DFT results

crystal & space group & system & theory & remark & result & experiment \\
\hline
ordered Sr0.75Ca0.25Mg2 & P3m1, trigonal & - & PET-MAD-S 1.6 (machine-learned potential) & - & volume 31.3 Å³ per atom & - \\
TiHf2CN2 & I4mm, tetragonal & - & LDA & - & density of states within about 0.4 eV of the Fermi level 0.301 states/eV per atom & - \\
Sn4Ge2Se3Te3 & Pm, monoclinic & Au-for-Ge substitution (next to 1 Se and 5 Te), site fraction 1/4 & PBE & doubtful: it includes the strain energy of another functional's geometry & substitution energy 0.54 eV & - \\
Nb4C3N & Fmm2, orthorhombic & neutral C monovacancy (site 2 of 2), supercell size: 24 atoms & SCAN & - & density of states within about 0.4 eV of the Fermi level 0.571 states/eV per atom & - \\
InLiO2 & P4/nmm, tetragonal & neutral In-on-Li antisite defect, (001) biaxial strain ε = +1.5% (indexed on the ordered crystal's axes), 32 atoms per cell & PBE+D3(BJ) & - & mean outward shift of the defect site's first shell of neighbours 0.112 Å; largest shift of a host atom 0.187 Å & - \\
GaIn2N3 (100) & I-4m2, tetragonal & 6.9 Å thick & PBE & - & ionization potential 5.35 eV & - \\
ordered GaP0.4As0.4Sb0.2 (010) & Cm, monoclinic & 6.0 Å thick & LDA & - & ionization potential 5.14 eV & - \\
CdGeAs2 & - & (110)-oriented slab, slab thickness of about 8 Å, indexed in the ordered cell, As atoms nearest the surface replaced with N & PBEsol & - & calculated smallest direct gap 0.658 eV & - \\
Ge3Si2C & P3m1, trigonal & Ga-for-Si substitution (site 1 of 2), site fraction 1/8 & PBE & - & density of states within about 0.4 eV of the Fermi level 0.123 states/eV per atom & - \\
Fe2Ta & Fd-3m, cubic & - & PBEsol & - & lattice constant a 6.707 Å & - \\
G-phase Ni16V6Si7 & - & Sb-for-Si substitution (site 2 of 2), site fraction 1/7 & LDA & - & density of states within about 0.4 eV of the Fermi level 0.975 states/eV per atom; spin polarisation near the Fermi level 15.61 %; net spin moment of the cell 7.976 μB; largest spin moment on one atom 1.027 μB & - \\
SiO2 & - & (10-10)-oriented slab, thickness ≈ 7 Å, Se substituted for the outermost O & HSE06@PBE & - & calculated smallest direct gap 2.559 eV & - \\
ordered Cd0.5Zn0.5Se0.25Te0.75 & R3m, rhombohedral & P-for-Se substitution, site fraction 1/4 & MACE-MPA-0 (machine-learned potential) & - & substitution energy 1.22 eV & - \\
TiZrLaKO6 & I-4, tetragonal & - & MS2 & - & formation energy -3.29 eV per atom & - \\
GaN & R-3m & (11-20) surface, 7.9 Å film & PBE+D3(BJ) & - & work function 4.47 eV & GaN (P63mc): work function = 4.1 eV \\
Cu2Rh (001) & I4/mmm, tetragonal & 16.4 Å thick & PBEsol & - & work function 4.38 eV & - \\
CrPS4 & C2/m, monoclinic & atomically thin sheet, 1-layer & LDA & - & electron affinity 5.05 eV & - \\
Pd2PtFe3 (110) & P4/mmm, tetragonal & 3.8 Å thick & PBEsol & - & work function 4.61 eV & - \\
rock-salt BaO (001) & - & 11.0 Å thick & PBEsol & - & surface energy 0.33 J/m² & - \\
Al2YN3 (110) & Cmc2_1, orthorhombic & 10.0 Å thick & PBE & - & electron affinity 1.60 eV & - \\
GeTiO4 & Cmmm & neutral Li interstitial, 24-atom cell, from the pure elements & PBE & doubtful: it includes the strain energy of another functional's geometry & formation energy -0.81 eV & - \\
PdTh (001) & Pnma, orthorhombic & 11.6 Å thick & r2SCAN+SOC & doubtful: it includes the strain energy of another functional's geometry & surface energy 1.49 J/m² & - \\
Al4CuRu (100) & P4/nmm, tetragonal & 4.1 Å thick & r2SCAN+SOC & - & density of states within about 0.2 eV of the Fermi level 0.543 states/eV per atom & - \\
Al3P2As & Cm, monoclinic & - & GFN1-xTB (tight binding) & - & bulk modulus 69 GPa & - \\